Computed values

* Cs2Sn2S3 (I213), P on S's site: r²SCAN+rVV10, against HSE06's band edges dopant acceptor level above the valence band maximum 0.69 eV, ionisation energy of the defect's deepest level with respect to the closer band edge 0.69 eV